First-principles data

1. Hf2Se3Te [Pm], O_i^×, 24-atom cell: optB88-vdW calculated largest spacing between adjacent energy levels near the Fermi level 0.432 eV, calculated occupied-unoccupied gap 0.432 eV
2. InGa7P6As2 [Cm], Vac_As^× (site 2 of 2), 32-atom cell: r2SCAN calculated largest spacing between adjacent energy levels near the Fermi level 0.210 eV, calculated occupied-unoccupied gap 0.000 eV
3. KAgSiF6 [P312], Mg_Ag, 1 in 6: HSE06 calculated largest spacing between adjacent energy levels near the Fermi level 2.793 eV, calculated occupied-unoccupied gap 1.506 eV, total magnetic moment per cell 1 μB
4. CaF2 [Pnma]: HSE06 calculated largest spacing between adjacent energy levels near the Fermi level 9.848 eV, calculated occupied-unoccupied gap 9.848 eV; vs observed: CaF2 (Fm-3m): band gap 12.1 eV (bulk)
5. Na2FeGeS4 [I-4]: HSE06 calculated largest spacing between adjacent energy levels near the Fermi level 2.938 eV, calculated occupied-unoccupied gap 2.938 eV, largest single-site spin moment (m_max) 3.500 μB
6. Y2LuScO6 [P-6m2]: HSE06 calculated largest spacing between adjacent energy levels near the Fermi level 4.859 eV, calculated occupied-unoccupied gap 4.859 eV
7. Na3NbSe4 [I-43m], Vac_Se^×, 32-atom cell: vdW-DF2 calculated largest spacing between adjacent energy levels near the Fermi level 0.918 eV, calculated occupied-unoccupied gap 0.000 eV
8. ZrS3 [P21/m]: HSE06+D3(BJ) calculated largest spacing between adjacent energy levels near the Fermi level 1.991 eV, calculated occupied-unoccupied gap 1.991 eV; vs observed: optical gap 2.08 eV (ZrSe3 type, single crystal, indirect exciton gap, E perpendicular to b, optical absorption)
9. BiSeO3Cl [P2_12_12_1], Vac_Se^×, 24-atom cell: DD-r²SCANH calculated largest spacing between adjacent energy levels near the Fermi level 4.396 eV, calculated occupied-unoccupied gap 4.396 eV, total magnetic moment per cell 2 μB, largest single-site spin moment (m_max) 0.921 μB
10. SrO2 [Cmcm], Bi substituting for Sr, 1 in 12: B3PW91 calculated largest spacing between adjacent energy levels near the Fermi level 2.022 eV, calculated occupied-unoccupied gap 2.022 eV, total magnetic moment per cell 1 μB, largest single-site spin moment (m_max) 0.343 μB
11. Cs2RbAsF6 [Fm-3m], In_As, 1 in 4: HISS calculated largest spacing between adjacent energy levels near the Fermi level 5.883 eV, calculated occupied-unoccupied gap 5.883 eV
12. zinc-blende cadmium sulfide [F-43m], Cr_Cd, 1 in 16: HSE06 (remark: doubtful: differences from other cells or methods may come from unequal k-meshes, smearings or other settings) calculated largest spacing between adjacent energy levels near the Fermi level 1.094 eV, calculated occupied-unoccupied gap 1.094 eV; vs observed: undoped CdS (sphalerite, F-43m): band gap 2.42 eV (298 K)